Calculated properties

At the DFT (r2SCAN) level, the palladium selenide Pd4Se (P-421c, tetragonal) (under biaxial strain of -3% in the (001) plane, other dimensions fixed) (remark: without LO-TO splitting) shows a top zone-centre optical mode of 252 cm⁻¹.